Simulation summary

With MS-PBEl, we obtain for a (100)-oriented surface of Ru4Ni3 [C2/m] (film thickness 8.5 Å) a density of states within about 0.2 eV of the Fermi level of 1.348 states/eV per atom.
Calculations on a Ta dopant on a Ti site (Ta(Ti)) in half-Heusler TiRhSb (1-in-8 replacement) with DFT (PBEsol) yield a calculated widest gap near the Fermi level of 0.793 eV and a calculated gap between filled and empty levels of 0.000 eV.
Calculations on a S dopant on a Se site (S(Se)) in YScSe2 [R-3m] (1-in-14 replacement) with DFT (PBEsol) yield a density of states within about 0.4 eV of the Fermi level of 0.512 states/eV per atom.
With DFT (LDA), we obtain for Ag2TlAlS4 [I-4] a volume of 22.4 Å³/atom.